Computed values

Formula	Space group	Functional	Remark	E_f [eV per atom]
Pd2B	I4/mcm	revTPSS	doubtful: it includes the strain energy of another functional's geometry	-0.15
SiTe2	Pa-3	TPSS	doubtful: it includes the strain energy of another functional's geometry	0.20
RuNiPtIn	F-43m	DFT-PBEsol	-	0.10
SnTeSe	Pmn2_1	SCAN+rVV10	-	-0.11
MoV2C	Cmcm	DFT-r2SCAN	-	-0.34
LaTaSbO6	P312	TM	-	-2.57
PtSi2	C2/m	RPA@r2SCAN	-	-0.28
CsK3Cl8F4	I4/mmm	DFT-PBEsol	-	-1.44